Computed values

## a free-standing (111) film of 5 cation layers cut from polar orthorhombic (Pca21) ZrO2, polar axis c, with 1 × (O added as a peroxide) on each face per 46 Å² cell
r2SCAN on r2SCAN+rVV10 geometries results
remark: not checked against measurements; includes the effect of the field from its faces' net charge; it may have no barrier to the lower form; only metastable
slab energy in excess of the bulk crystal and free O₂ at 0 K, divided by the total area of both surfaces: 1.467 J m-2
energy with respect to the bulk monoclinic (P21/c) phase and isolated O₂ at 0 K: 469.0 meV per cation
reaction energy per O added to the bare film as a peroxide from O₂ (negative if favourable): 0.339 eV

## a free-standing (011) film of 8 cation layers cut from polar orthorhombic (Pca21) HfO2, polar axis c, in-plane lattice relaxed, with areas as cut, bare, faces named by its polarization as cut
PBEsol on r2SCAN+rVV10 geometries results
remark: not checked against measurements; the film left that phase as it relaxed, and what it became depends on the search
surface excess energy per unit area relative to the parent crystal, averaged over both sides: 1.003 J m-2
energy above the bulk monoclinic (P21/c) polymorph: 350.5 meV per cation
vacuum level (VL) offset of the +P face with respect to the −P face: 0.00 eV

## freestanding Hf₀.₅Zr₀.₅O₂ membrane with (001) faces and 6 cation layers, derived from the polar oIII polymorph (Pca2_1), polar axis along [001], Hf and Zr ordered in alternate layers, 1×2 supercell, F⁻ adsorbates (positive face) paired with substitutional F_O (negative face), 1 of each per 53 Å²
one-shot HSE06 on r2SCAN+rVV10 orbitals and geometries results
remark: not checked against measurements; includes the effect of the field from its faces' net charge
slab excess energy over the bulk crystal and isolated HF and H₂O at 0 K, divided by the combined area of both faces: 1.340 J m-2
excess energy over the bulk monoclinic (P21/c) polymorph and free HF and H₂O molecules at 0 K: 435.3 meV per cation